First-principles data

| Compound | Space group | System | Method | Lattice parameter along the a axis [Å] | c [Å] | ρ_calc [g cm⁻³] | Mean nearest-neighbour distance [Å] | Minimum distance from Ti to its nearest neighbors [Å] | Distance from titanium to the furthest atom in its first coordination sphere [Å] |
|---|---|---|---|---|---|---|---|---|---|
| TiRb2BrCl5 | I4mm | uniaxial strain ε = +1.5% along [110] | HSE | 7.274 | 10.22 | 2.924 | 2.641 | 2.330 | 2.529 |